Computed values

With PBEsol, we obtain for Ag<sub>3</sub>In<sub>2</sub>Zr<sub>3</sub> [Pmm2, #25] a density of states N(E) averaged over approximately E<sub>F</sub> ± 0.2 eV of 0.814 states/eV per atom. With MACE-MPA-0 (machine-learned potential), we obtain for IrMn<sub>6</sub>Ni [P4/mmm, #123] a compression modulus of 126 GPa. With PET-OMat-S (machine-learned potential), we obtain for SSeZr [P2<sub>1</sub>/m, #11] (remark: doubtful: it includes the strain energy of another functional's geometry) a formation enthalpy of -1.44 eV per atom. With PBE+U, we obtain for ZnNiF5 [P21/c] an atomic volume of 12.2 A^3/atom. With r2SCAN, we obtain for LaYAl2O6 [R32] (+2.4% uniaxial strain along [11-20]) (remark: without LO-TO splitting) a maximum zone-center phonon frequency (no LO-TO splitting) of 753 cm-1. With SCAN, we obtain for SnTe<sub>4</sub>Ti [P2/m, #10] (fixed TiPtTe<sub>4</sub> cell) a theoretical energy band gap of 0.00 eV. With GFN1-xTB (tight binding), we obtain for tungsten disulfide (WS<sub>2</sub>) [P6<sub>3</sub>/mmc, #194] (+1% uniaxial deformation along [11-20]) a wavenumber of the lowest-lying optical phonon at the Brillouin zone centre (negative if imaginary) of 22.52 cm-1. Calculations on Ru<sub>5</sub>TiW<sub>4</sub> [P4/mmm, #123] (fixed TiNb<sub>4</sub>Ru<sub>5</sub> cell) with vdW-DF2 (remark: doubtful) yield a density of states N(E) averaged over approximately E<sub>F</sub> ± 0.2 eV of 1.419 states/eV per atom. With PBE, we obtain for Al<sub>2</sub>CdHfO<sub>6</sub> [P-3m1, #164] (under biaxial strain of +1.5% in the (0001) plane) (remark: without LO-TO splitting) a maximum zone-center phonon frequency (no LO-TO splitting) of 915 cm-1. With SevenNet-l3i5 (machine-learned potential), we obtain for CNbTa [P3m1, #156] an atomic volume of 14.2 A^3/atom. With r2SCAN, we obtain for Al<sub>2</sub>Th<sub>3</sub> [P4/mbm, #127] (under biaxial strain of +3% in the (001) plane) a density of states N(E) averaged over approximately E<sub>F</sub> ± 0.2 eV of 1.119 states/eV per atom, an energy difference ΔE with respect to the unstrained lattice of 17.60 meV/atom and a mean in-plane stress σ<sub>∥</sub> (positive = tensile) of 3.466 GPa. With PBE, we obtain for a 2D sheet of IPPt (in-plane ε<sub>xx</sub> = ε<sub>yy</sub> = +4%) an energy difference ΔE with respect to the unstrained lattice of 27.30 meV/atom and an average in-plane stress (tensile positive) of 2.556 N/m.